| compound | case | theory | remark | result |
|---|---|---|---|---|
| densified a-SiO2 | one CH4 molecule, single-cell bottleneck in a ring containing 7 silicon and 7 oxygen atoms, center-to-nearest-atom distance 1.84 Å in the pristine glass, closest approach 1.99 Å between H and O | rev-vdW-DF2 on r2SCAN+rVV10 geometries | not checked against measurements; the glass is a bond-switching model | activation energy for permeation, from the gas phase to the top of the easiest path through the glass 3.45 eV; migration barrier from the lowest-energy site to the highest saddle point on the most favorable path through the glass 2.91 eV |
| hydrogenated amorphous silicon carbide (a-SiC:H, 42 at.% H, Si40C44H60 cell) | one HCl molecule, diffusion bottleneck in a single cell, its center 1.82 Å from the closest atom of the guest-free glass, closest contact d(H···H) = 1.23 Å | PBE0-D3(BJ) on r2SCAN+rVV10 geometries | not checked against measurements; the glass is a bond-switching model; for the intact gas, which may also react with the glass; a lower path may be missing | activation energy for permeation, from the gas phase to the top of the easiest path through the glass 0.98 eV; migration barrier from the lowest-energy site to the highest saddle point on the most favorable path through the glass 1.29 eV |
| non-crystalline GeS2 | one He atom, at the migration bottleneck of one glass model, centred 2.38 Å from the nearest atom before gas insertion, tightest contact 2.63 Å from guest He to host S | rev-vdW-DF2 on r2SCAN+rVV10 geometries | not checked against measurements; a learned potential made the glass; a lower path may be missing | activation energy for permeation, from the gas phase to the top of the easiest path through the glass 0.20 eV; migration barrier from the lowest-energy site to the highest saddle point on the most favorable path through the glass 0.23 eV |
| a-SiCN:H with 21 at.% H (modeled as Si46N32C26H28) | one CH4 molecule, bottleneck in one amorphous cell, ringed by 8 Si, 4 C and 4 N atoms, centred 1.51 Å from the closest atom of the unperturbed matrix, shortest contact d(H–H) = 1.81 Å | r2SCAN+rVV10 | not checked against measurements; the glass is a bond-switching model; for the intact gas, which may also react with the glass | activation energy for permeation, from the gas phase to the top of the easiest path through the glass 2.44 eV; migration barrier from the lowest-energy site to the highest saddle point on the most favorable path through the glass 2.85 eV; zero-point vibrational energy correction to the permeation barrier height 0.14 eV |
| hydrogenated amorphous Si network (H12Si108) in which 10% of the atoms are H | one Ar atom, at the diffusion bottleneck of one model cell, within a ring of 11 silicon atoms, centred 0.77 Å from the nearest atom of the undistorted glass, with a closest contact of 2.27 Å between Ar and H | rev-vdW-DF2 on r2SCAN+rVV10 geometries | not checked against measurements; a learned potential made the glass | activation energy for permeation, from the gas phase to the top of the easiest path through the glass 2.87 eV; migration barrier from the lowest-energy site to the highest saddle point on the most favorable path through the glass 2.33 eV |
| H-free a-SiO_xC_y with 9 at.% C (cell composition Si42C10O64) | one HF molecule, bottleneck geometry for a single cell: centre to nearest atom of the empty glass 1.92 Å, ring composition 8 Si, 2 C and 6 O, shortest guest–glass separation H···O 1.54 Å | PBE0-D3(BJ) on r2SCAN+rVV10 geometries | not checked against measurements; the glass is a bond-switching model; for the intact gas, which may also react with the glass | activation energy for permeation, from the gas phase to the top of the easiest path through the glass 1.41 eV; migration barrier from the lowest-energy site to the highest saddle point on the most favorable path through the glass 1.85 eV |
| non-crystalline Al2SiO5 | one He atom, one amorphous cell, at its Al3Si3O6 ring bottleneck, nearest atom 1.71 Å from the center in the gas-free matrix, minimum penetrant–matrix distance He–O 2.24 Å | rev-vdW-DF2 on r2SCAN+rVV10 geometries | not checked against measurements; a learned potential made the glass | activation energy for permeation, from the gas phase to the top of the easiest path through the glass 0.74 eV; migration barrier from the lowest-energy site to the highest saddle point on the most favorable path through the glass 0.70 eV |
| sp²-bonded a-BN | one H2 molecule, at the migration bottleneck of one glass model, centred 1.6 Å from the nearest atom before gas insertion, tightest contact 1.50 Å from guest H to host N | r2SCAN on r2SCAN+rVV10 geometries | not checked against measurements; the glass is a bond-switching model; for the intact gas, which may also react with the glass; the gas reacts beyond the saddle | activation energy for permeation, from the gas phase to the top of the easiest path through the glass 2.31 eV; migration barrier from the lowest-energy site to the highest saddle point on the most favorable path through the glass 2.36 eV |
| hydrogenated amorphous silicon carbonitride (SiCN:H) with 39% H (modelled as Si36N22C28H54) | one CH4 molecule, at one cell's bottleneck, centred 2.11 Å from the nearest atom of the undisturbed glass, closest contact H to H 1.95 Å | PBE0-D3(BJ) on r2SCAN+rVV10 geometries | not checked against measurements; the glass is a bond-switching model | activation energy for permeation, from the gas phase to the top of the easiest path through the glass 0.19 eV; migration barrier from the lowest-energy site to the highest saddle point on the most favorable path through the glass 0.53 eV |
| borophosphosilicate glass with a 3:2:14 molar ratio of boron to phosphorus to silicon (model composition Si28B6P4O75) | one CH4 molecule, one amorphous cell, at its Si5B2O7 ring bottleneck, nearest atom 1.98 Å from the center in the gas-free matrix, minimum penetrant–matrix distance H–O 2.03 Å | rev-vdW-DF2 on r2SCAN+rVV10 geometries | not checked against measurements; the glass is a bond-switching model; bonds of the glass change; counted from a lower form of the glass | activation energy for permeation, from the gas phase to the top of the easiest path through the glass 2.19 eV; migration barrier from the lowest-energy site to the highest saddle point on the most favorable path through the glass 2.41 eV |
| carbon-bridged OSG (SiCOH) with bridging CH2:O = 1:3 (model Si32C16O48H32) | one CO molecule, bottleneck of one simulation box, ring composition Si7C1O6, nearest atom of the unperturbed glass 2.02 Å from the center, minimum guest–host separation r(O···H) = 2.13 Å | rev-vdW-DF2 on r2SCAN+rVV10 geometries | not checked against measurements; the glass is a bond-switching model | activation energy for permeation, from the gas phase to the top of the easiest path through the glass 1.15 eV; migration barrier from the lowest-energy site to the highest saddle point on the most favorable path through the glass 1.44 eV |
| non-crystalline HfAl2O5 | one He atom, bottleneck site of one supercell, within a ring formed by 4 Al and 4 O atoms, centred 1.26 Å from the closest atom of the undistorted network, shortest contact He···Al = 1.84 Å | r2SCAN on r2SCAN+rVV10 geometries | not checked against measurements; a learned potential made the glass; bonds of the glass change | activation energy for permeation, from the gas phase to the top of the easiest path through the glass 2.16 eV; migration barrier from the lowest-energy site to the highest saddle point on the most favorable path through the glass 1.83 eV |